Calculated properties

Formula & Space group & System & Functional & Remark & Result & expt. \\
\hline
chalcopyrite magnesium silicon arsenide & - & Re atom occupying a Mg lattice site, 1 out of 16 & r²SCAN+rVV10 & doubtful: it includes the strain energy of another functional's geometry & substitution energy 4.5 eV & - \\
LiNbO3-type ZnSnO3 & R3c & Mo substituting for Sn, 1 in 8 & HSE06 hybrid DFT & - & calculated widest DOS gap near the Fermi level E$_F$ 1.996 eV; calculated electronic gap between occupied and empty levels 1.341 eV; net spin magnetization integrated over the cell 2 μ_B; maximum spin magnetic moment on a single atom 1.685 μ_B & undoped ZnSnO3 (R3c): band gap 3.4 eV \\
YScSb & P4/nmm & (100) surface, 6.4 Å film & DFT (PBEsol) & - & work function 3.5 eV & - \\
Mo$_2$NbTiN$_4$ & P$\bar{6}$m2, #187 & neutral Nb vacancy, 32-atom cell, μ$_i$ = μ$_i$(pure element) & MACE-MPA-0 (machine-learned potential) & - & ΔE$_f$ 2.0 eV & - \\
Al$_2$Ga$_3$P$_3$Sb$_2$ & Imm2, #44 & - & HSE06 hybrid DFT & - & a 4.056 Å; unit cell dimension b 20.36 Å; c-axis lattice parameter 5.699 Å; D$_{calc}$ 4.232 g cm⁻³; average nearest-neighbor distance 2.420 Å; minimum distance between any two atoms 2.369 Å & - \\
V2GeO6 & C2/m & (100) surface, 13.8 Å film & r2SCAN meta-GGA & - & density of states within about 0.2 eV of the Fermi energy 0.208 states/eV per atom; spin polarization near the Fermi level 100 %; maximum spin magnetic moment on a single atom 0.980 μ_B & - \\
1T-niobium diselenide & P$\bar{3}$m1, #164 & Re atom occupying a Nb lattice site, 1 out of 9 & HSE06 hybrid DFT & doubtful: it includes the strain energy of another functional's geometry & substitution energy 1.3 eV & - \\
IrNb$_3$ & Pm$\bar{3}$n, #223 & - & DFT-LDA & - & density of states within about 0.4 eV of the Fermi energy 0.763 states/eV per atom & - \\